Computed values

* Sc₃Ru₃SiSb₂ [No. 189]: r²SCAN imaginary part of the dielectric constant due to interband transitions at 0.5 eV 15, imaginary part of the dielectric constant due to interband transitions at 0.75 eV 11, imaginary part of the dielectric constant due to interband transitions at 1 eV 11, imaginary part of the dielectric constant due to interband transitions at 1.25 eV 16, imaginary part of the dielectric constant due to interband transitions at 1.5 eV 18, imaginary part of the dielectric constant due to interband transitions at 2 eV 19
* thallium chromium fluoride (TlCrF₃) [No. 127]: HSE06 computed band gap 2.44 eV
* strontium platinum phosphide (Sr₂Pt₄P₃) [No. 119]: r²SCAN first-neighbor distance r(Pt–P) 2.34 Å, first-neighbor distance r(Sr–P) 3.13 Å
* In₄Se₃S₂ [No. 12]: HSE06 computed band-gap energy (incl. SOC) 0.00 eV
* yttrium aluminum germanide (Y₅AlGe₂) [No. 140]: r²SCAN per-atom electron population of the occupied Ge(4p) states 3.1, occupied Ge 4p band centre relative to EF -2.33 eV
* vanadium oxide (VO₂) [No. 62]: HSE06 computed band gap 2.33 eV [observed: VO2 (monoclinic, P21/c): optical gap 0.62 eV (semiconducting phase, just below the 340 K transition, optical measurements)]
* Cs3Ca2I7 [I4/mmm]: r²SCAN+rVV10 volume per atom 47.9 A^3/atom
* Y-Ni-Ga compound YNi₂Ga₃ [No. 191]: r²SCAN formation energy -0.50 eV/atom
* LiOsWO6 [P42nm]: r²SCAN cohesive energy with SOC 5.62 eV/atom
* rubidium zinc cobalt fluoride (Rb₃Zn₂CoF₉) [No. 164]: HSE06 computed direct band gap 5.17 eV
* strontium tin fluoride (SrSnF₆) [No. 148]: r²SCAN effective mass of electrons 0.63 mₑ
* Y₂GeO₅ [No. 14]: r²SCAN electron density-of-states effective mass 0.50 mₑ, Nc at room temperature 8.9e+18 cm⁻³, spacing of the two lowest CBs 1.07 eV, mh* 3.4 mₑ, hole density-of-states effective mass 7.2 mₑ, Nv at room temperature 4.9e+20 cm⁻³
* Ra2MnNpO6 [Fm-3m]: r²SCAN+U ΔE_hull 0.0 meV atom⁻¹, D_calc 8.99 g/cm3, ΔEf with SOC -3.100 eV/atom
* Mn₆O₅F₇ [No. 1]: r²SCAN+U largest on-site spin moment (sphere-integrated) 4.00 Bohr magnetons
* La-Ni-Au-Sn compound La₂Ni₃AuSn₄ [No. 115]: r²SCAN optical absorption per unit volume of a small spherical particle in water between 400 and 700 nm 18 μm²/μm³, optical absorption per unit volume of a small spherical particle in water between 700 and 1350 nm 7.8 μm²/μm³
* AgAl2OCl5 [Pbca]: HSE06 computed band gap 4.98 eV
* Cu₅Ge₂S₇ [No. 5]: r²SCAN first-neighbor distance r(Ge–S) 2.24 Å, first-neighbor distance r(Cu–S) 2.26 Å
* copper indium zirconium selenide (CuInZrSe₃) [No. 11]: HSE06 computed direct band gap 1.06 eV, computed band-gap energy (incl. SOC) 0.76 eV
* V-Ni-Pt compound V₂Ni₆Pt [No. 12]: r²SCAN color coordinate L* 87, CIELAB red-green coordinate a* 0.00, color parameter b* 0.00, chroma C* 0.00
* BaCuScTeSe₂ [No. 63]: HSE06 computed direct band gap 1.26 eV, computed band-gap energy (incl. SOC) 0.94 eV, computed direct gap Eg,dir with spin-orbit coupling included 1.12 eV
* Sr2ZnSn3 [P63/mmc]: r²SCAN optical absorption per unit volume of a small spherical particle in water between 400 and 700 nm 11 μm²/μm³, optical absorption per unit volume of a small spherical particle in water between 700 and 1350 nm 1.9 μm²/μm³
* gallium hafnium telluride (GaHfTe) [No. 129]: r²SCAN mean Bader basin volume V_Bader of Ga 20.0 Å^3, mean Bader basin volume V_Bader of Hf 15.2 Å^3, mean Bader basin volume V_Bader of Te 29.1 Å^3
* sodium yttrium plutonium telluride (Na₃YPu₂Te₆) [No. 12]: r²SCAN+rVV10 per-atom electron population of the occupied Te(5p) states 4.7, occupied Te 5p band center relative to the valence band maximum -2.03 eV
* Dy2NpN4 [Pbam]: r²SCAN electron density-of-states effective mass 2.8 mₑ, Nc at room temperature 1.2e+20 cm⁻³, energy distance to the next-lowest conduction band with the same spin orientation 0.00 eV, mh* 6.8 mₑ, hole density-of-states effective mass 7.8 mₑ, Nv at room temperature 5.5e+20 cm⁻³
* iron silicide (FeSi₂) [No. 225]: r²SCAN optical absorption per unit volume of a small spherical particle in water between 400 and 700 nm 28 μm²/μm³, optical absorption per unit volume of a small spherical particle in water between 700 and 1350 nm 3.6 μm²/μm³
* Sr5RhAg [P21/m]: r²SCAN formation energy -0.14 eV/atom
* C₁₄H₁₆CdCl₄N₂ [No. 14]: HSE06 computed direct band gap 3.43 eV, computed band-gap energy (incl. SOC) 3.39 eV
* lithium rhenium hydride (Li₃ReH₆) [No. 36]: r²SCAN electron effective mass along the b axis 0.82 mₑ, electron m* (∥ c) 1.0 mₑ, me* along a 1.2 mₑ
* Cr-Ru-Ga compound CrRu₆Ga₅ [No. 65]: r²SCAN plasma energy ħω_p 4.64 eV, RMS Fermi velocity 3.78 ×10⁵ m/s, ρ0λ product 10.3 ×10⁻¹⁶ Ω m², ħω_p,min 4.22 eV, Drude plasma energy (maximum over directions) 4.91 eV, figure of merit ρλ along the optimal transport axis 9.42 ×10⁻¹⁶ Ω m²
* TmMgIn [P-62m]: r²SCAN bulk elastic modulus 61 GPa
* As₂Te [No. 164]: r²SCAN+rVV10 volume per atom 24.9 A^3/atom
* francium sodium iodide (FrNa₄I₅) [No. 12]: r²SCAN+rVV10 formation energy -1.47 eV/atom